formula	case	method	remark	result
theta-Al2O3	Mg substitutional on Al, ground-state configuration in each charge state	HSEsol	the supercell may bias an open shell's anisotropy; not checked against measurements	minimum principal component of the elastic dipole tensor for q = 0 (positive = expansive) 4.7 eV; second-largest principal component of the elastic dipole tensor for charge state 0 (positive if the defect expands the lattice) 8.8 eV; largest eigenvalue of the defect force-dipole tensor at charge 0 (positive when the defect expands the lattice) 9.2 eV
khatyrkite (CuAl2)	P substitutional on Cu	DFT-r2SCAN	not checked against measurements	P_min, lowest principal value of the elastic dipole tensor P_ij (P > 0 for expansion) 0.7 eV; second-largest principal component of the elastic dipole tensor (positive if the defect expands the lattice) 0.7 eV; maximum eigenvalue of the elastic dipole tensor P_ij (positive = expansive) 6.5 eV